[DFT (PBEsol)] Ta3Nb3Sn2 [Pmm2], +2% uniaxial strain along [100]: longest distance from Nb to its first shell of neighbours = 3.258 Å, mean transverse strain = -0.619 %
[DFT (PBEsol)] SrCaSbI [#47]: formation energy = -1.30 eV/atom
[revPBE] CuIn [#166]: density of states within about 0.2 eV of the Fermi level = 0.365 states/eV per atom, mean Fermi velocity = 11.98 10⁵ m/s
[DFT (PBE)] tantalum pentoxide [#59], uniaxial ε_[010] = +1.5%, ε⊥ = 0: hole mass (harmonic mean over directions) = 2.298 m_e, energy relative to the unstrained cell = 3.059 meV/atom, uniaxial stress, positive in tension = 4.941 GPa
[DFT (r2SCAN)] Pd6Ge2Si [#174]: density of states within about 0.2 eV of the Fermi level = 0.203 states/eV per atom
[rSCAN] SrAl2TiO6 [#155], pressurized to 2.5 GPa: hole mass (harmonic mean over directions) = 1.319 m_e
[DFT (PBEsol)] CsPbClI2 [Pmmm]: mean electron effective mass = 0.77 m_e
[r2SCAN+rVV10] indium antimonide [#123], in the unit cell of BiSb (remark: doubtful): mean Fermi velocity = 10.18 10⁵ m/s
[DFT (PBE)] TiCoCuAl [#99]: lowest optical phonon at the zone centre (negative if imaginary) = 141.3 cm⁻¹
[PBE+D3] ordered Hg0.8Zn0.2S [#160], (10-10) biaxial strain, ε = -1.6%: energy relative to the unstrained cell = 2.522 meV/atom, mean in-plane stress, positive in tension = -1.007 GPa
[DFT (PBEsol)] potassium hexabromoselenate [#225], (001) biaxial strain, ε = +0.5%: density = 3.796 g/cm³, mean distance to the nearest neighbour = 2.808 Å, shortest distance from Se to its first shell of neighbours = 2.564 Å, longest distance from Se to its first shell of neighbours = 2.567 Å, strain normal to the (001) plane = -0.538 %
[PET-OMat-S+D3(BJ) (machine-learned potential)] TiSiC2 [#160], (0001) biaxial strain, ε = +0.75%: lowest optical phonon at the zone centre (negative if imaginary) = 149.4 cm⁻¹
[r2SCAN+rVV10] trigonal Se [P3221], +3.6% biaxial strain in the (11-20) plane, other dimensions held: energy relative to the unstrained cell = 14.88 meV/atom, mean in-plane stress, positive in tension = 2.423 GPa
[DFT (PBE)] ordered In0.5Ga0.5Te [#23], (001) biaxial strain, ε = +1.6%: lattice constant a = 7.122 Å, lattice constant b = 8.530 Å, lattice constant c = 8.377 Å, density = 5.740 g/cm³, mean distance to the nearest neighbour = 2.925 Å, shortest distance from Te to its first shell of neighbours = 2.699 Å
[DFT-LDA] ordered HfS0.5Se1.5 [#156], uniaxial ε_[11-20] = +2.4%, ε⊥ = 0 (remark: doubtful: the gap is so narrow that the bands may be inverted): mean electron effective mass = 0.45 m_e
[rev-vdW-DF2] CuCl2 [Pnnm], -1% biaxial strain in the (010) plane: longest distance from Cu to its first shell of neighbours = 2.262 Å, strain normal to the (010) plane = 0.983 %